At the optB88-vdW//rev-vdW-DF2 level, C₂H₄* → 2 CH₂* on Ir(100) (remark: the same calculation in rev-vdW-DF2 missed its lab check) shows a barrier height from the adsorbed reactant to the transition state of 1.21 eV and a saddle-point energy with respect to the gaseous reactant of -0.42 eV.
At the RPBE//rev-vdW-DF2 level, the reaction AlI3* → AlI2* + I* on Al/Ni-terminated NiAl(110) precovered with 2.4 acac per nm² (1.64 nm² cell, acac: acetylacetonate) (remark: it may split as it lands; the saddle has no imaginary mode on a rigid slab; DFT didn't follow the whole path; the reactant is unbound in this method, so this means little) shows a barrier height from the adsorbed reactant to the transition state of 0.04 eV.